{"compound": "TiB2", "space_group": "P6/mmm", "system": "interstitial oxygen (O_i) diffusion, in the slowest direction, along [001]", "method": "RPBE + harmonic transition-state theory on rescaled r²SCAN geometries and vibrations", "remark": "not checked against measurements; most of the impurity would be trapped at vacancies, so a measured diffusivity would be lower", "common logarithm of the diffusion constant in m² s⁻¹ at 100 °C": -19.1, "common logarithm of the diffusion constant in m² s⁻¹ at 400 °C": -13.1, "common logarithm of the diffusion constant in m² s⁻¹ at 800 °C": -10.3, "Arrhenius activation energy Ea of diffusion at 400 °C [eV]": 0.99, "common logarithm of the diffusion frequency factor D₀ in m²/s at 400 °C": -5.6}
{"compound": "RuAl", "space_group": "Pm-3m", "system": "interstitial carbon (C_i) diffusion", "method": "r²SCAN+rVV10 + harmonic transition-state theory on rescaled r²SCAN geometries and vibrations", "remark": "not checked against measurements", "common logarithm of the diffusion constant in m² s⁻¹ at 100 °C": -29.7, "common logarithm of the diffusion constant in m² s⁻¹ at 400 °C": -19.2, "common logarithm of the diffusion constant in m² s⁻¹ at 800 °C": -14.3, "Arrhenius activation energy Ea of diffusion at 400 °C [eV]": 1.76, "common logarithm of the diffusion frequency factor D₀ in m²/s at 400 °C": -6.1}
{"compound": "Ta2N", "space_group": "P-31m", "system": "interstitial hydrogen (H_i) diffusion, no tunneling, in the fastest direction, within the (001) plane", "method": "r²SCAN+rVV10 + harmonic transition-state theory on rescaled r²SCAN geometries and vibrations", "remark": "not checked against measurements; reaching this path from the most stable site may cost more", "common logarithm of the diffusion constant in m² s⁻¹ at 100 °C": -13.7, "common logarithm of the diffusion constant in m² s⁻¹ at 400 °C": -10.5, "common logarithm of the diffusion constant in m² s⁻¹ at 800 °C": -9.1, "Arrhenius activation energy Ea of diffusion at 400 °C [eV]": 0.52, "common logarithm of the diffusion frequency factor D₀ in m²/s at 400 °C": -6.6}
{"compound": "added nitrogen atom in amorphous Ti42Si8N50", "system": "mean over cells, no tunneling", "method": "r²SCAN + harmonic transition-state theory", "remark": "not checked against measurements; the glass itself settled at a site, which makes this unsure; a most stable site has a host atom moved to another place, and a lower one may have been missed; exchange with the host's own atoms wasn't searched, and may be easier; for H in metallic glasses such barriers are mostly above the measured ones; a learned potential made the glass; may be off by several orders of magnitude", "decadic logarithm of the 25 °C diffusion constant in m²/s": -63.0, "decadic logarithm of the 100 °C diffusion constant in m²/s": -51.7, "decadic logarithm of the 400 °C diffusion constant in m²/s": -31.6}
{"compound": "TaN", "space_group": "P-6m2", "system": "interstitial hydrogen (H_i) diffusion, no tunneling, in the fastest direction, along [001]", "method": "RPBE + harmonic transition-state theory on rescaled r²SCAN geometries and vibrations", "remark": "not checked against measurements", "common logarithm of the diffusion constant in m² s⁻¹ at 100 °C": -26.3, "common logarithm of the diffusion constant in m² s⁻¹ at 400 °C": -16.9, "common logarithm of the diffusion constant in m² s⁻¹ at 800 °C": -12.5, "Arrhenius activation energy Ea of diffusion at 400 °C [eV]": 1.57, "common logarithm of the diffusion frequency factor D₀ in m²/s at 400 °C": -5.2}
{"compound": "W", "space_group": "Im-3m", "system": "interstitial sulfur (S_i) diffusion", "method": "r²SCAN + harmonic transition-state theory", "remark": "not checked against measurements; the barrier differs much at the rougher settings that chose the path; most of the impurity would be trapped at vacancies, so a measured diffusivity would be lower", "common logarithm of the diffusion constant in m² s⁻¹ at 100 °C": -9.9, "common logarithm of the diffusion constant in m² s⁻¹ at 400 °C": -8.6, "common logarithm of the diffusion constant in m² s⁻¹ at 800 °C": -8.1, "Arrhenius activation energy Ea of diffusion at 400 °C [eV]": 0.21, "common logarithm of the diffusion frequency factor D₀ in m²/s at 400 °C": -7.1}
{"compound": "CuAl2", "space_group": "I4/mcm", "system": "interstitial iodine (I_i) diffusion, on the way I takes a site of Al and pushes that atom out, in the slowest direction, within the (001) plane", "method": "RPBE + harmonic transition-state theory on rescaled r²SCAN geometries and vibrations", "remark": "not checked against measurements; the small cell strains the interstitial, raising its energy; the small cell strains the saddle, raising its energy; the whole cell distorts at a saddle, so it may depend much on the cell's size; one saddle of the network is mostly a move of host atoms, with an assumed prefactor; most of the impurity would be trapped at vacancies, so a measured diffusivity would be lower", "common logarithm of the diffusion constant in m² s⁻¹ at 100 °C": -23.0, "common logarithm of the diffusion constant in m² s⁻¹ at 400 °C": -15.8, "common logarithm of the diffusion constant in m² s⁻¹ at 800 °C": -12.4, "Arrhenius activation energy Ea of diffusion at 400 °C [eV]": 1.20, "common logarithm of the diffusion frequency factor D₀ in m²/s at 400 °C": -6.7}
{"compound": "RhSi", "space_group": "Pnma", "system": "interstitial nitrogen (N_i) diffusion, in the slowest direction, along [100]", "method": "PBEsol + harmonic transition-state theory on rescaled r²SCAN geometries and vibrations", "remark": "not checked against measurements", "common logarithm of the diffusion constant in m² s⁻¹ at 100 °C": -29.9, "common logarithm of the diffusion constant in m² s⁻¹ at 400 °C": -19.2, "common logarithm of the diffusion constant in m² s⁻¹ at 800 °C": -14.2, "Arrhenius activation energy Ea of diffusion at 400 °C [eV]": 1.78, "common logarithm of the diffusion frequency factor D₀ in m²/s at 400 °C": -5.8}
{"compound": "TiSi2", "space_group": "Fddd", "system": "O migration by the interstitial mechanism, with a the shortest axis and c the longest, in the slowest direction, along [010]", "method": "r²SCAN+rVV10 + harmonic transition-state theory on rescaled r²SCAN geometries and vibrations", "remark": "not checked against measurements; reaching this path from the most stable site may cost more", "common logarithm of the diffusion constant in m² s⁻¹ at 100 °C": -14.3, "common logarithm of the diffusion constant in m² s⁻¹ at 400 °C": -11.0, "common logarithm of the diffusion constant in m² s⁻¹ at 800 °C": -9.4, "Arrhenius activation energy Ea of diffusion at 400 °C [eV]": 0.55, "common logarithm of the diffusion frequency factor D₀ in m²/s at 400 °C": -6.9}
{"compound": "Ru", "space_group": "P63/mmc", "system": "interstitial bromine (Br_i) diffusion, in the slowest direction, along [001]", "method": "r²SCAN+rVV10 + harmonic transition-state theory on rescaled r²SCAN geometries and vibrations", "remark": "not checked against measurements; the small cell strains the interstitial, raising its energy; the small cell strains the saddle, raising its energy; most of the impurity would be trapped at vacancies, so a measured diffusivity would be lower", "common logarithm of the diffusion constant in m² s⁻¹ at 100 °C": -19.2, "common logarithm of the diffusion constant in m² s⁻¹ at 400 °C": -13.4, "common logarithm of the diffusion constant in m² s⁻¹ at 800 °C": -10.7, "Arrhenius activation energy Ea of diffusion at 400 °C [eV]": 0.97, "common logarithm of the diffusion frequency factor D₀ in m²/s at 400 °C": -6.1}
{"compound": "Cu", "space_group": "Fm-3m", "system": "interstitial oxygen (O_i) diffusion", "method": "r²SCAN+rVV10 + harmonic transition-state theory on rescaled r²SCAN geometries and vibrations", "remark": "the same calculation in r2SCAN missed its lab check on diffusivities", "common logarithm of the diffusion constant in m² s⁻¹ at 100 °C": -14.9, "common logarithm of the diffusion constant in m² s⁻¹ at 400 °C": -11.1, "common logarithm of the diffusion constant in m² s⁻¹ at 800 °C": -9.3, "Arrhenius activation energy Ea of diffusion at 400 °C [eV]": 0.63, "common logarithm of the diffusion frequency factor D₀ in m²/s at 400 °C": -6.3}
{"compound": "an extra H atom in amorphous Ta50N32O18", "system": "mean over cells, no tunneling", "method": "RPBE + harmonic transition-state theory on rescaled r²SCAN geometries and vibrations", "remark": "not checked against measurements; for H in metallic glasses such barriers are mostly above the measured ones; a learned potential made the glass; may be off by several orders of magnitude", "decadic logarithm of the 25 °C diffusion constant in m²/s": -25.3, "decadic logarithm of the 100 °C diffusion constant in m²/s": -21.5, "decadic logarithm of the 400 °C diffusion constant in m²/s": -14.7}
{"compound": "Ni3Al", "space_group": "Pm-3m", "system": "C migration by the interstitial mechanism", "method": "RPBE + harmonic transition-state theory on rescaled r²SCAN geometries and vibrations", "remark": "not checked against measurements; run without spin, though r2SCAN would give the crystal moments", "common logarithm of the diffusion constant in m² s⁻¹ at 100 °C": -41.3, "common logarithm of the diffusion constant in m² s⁻¹ at 400 °C": -25.2, "common logarithm of the diffusion constant in m² s⁻¹ at 800 °C": -17.8, "Arrhenius activation energy Ea of diffusion at 400 °C [eV]": 2.67, "common logarithm of the diffusion frequency factor D₀ in m²/s at 400 °C": -5.2}
{"compound": "added fluorine atom in amorphous Ta36Si14N50", "system": "mean over cells, no tunneling", "method": "RPBE + harmonic transition-state theory on rescaled r²SCAN geometries and vibrations", "remark": "not checked against measurements; a cell of the glass isn't fully settled; for H in metallic glasses such barriers are mostly above the measured ones; a learned potential made the glass; may be off by several orders of magnitude", "decadic logarithm of the 25 °C diffusion constant in m²/s": -48.9, "decadic logarithm of the 100 °C diffusion constant in m²/s": -40.4, "decadic logarithm of the 400 °C diffusion constant in m²/s": -25.3}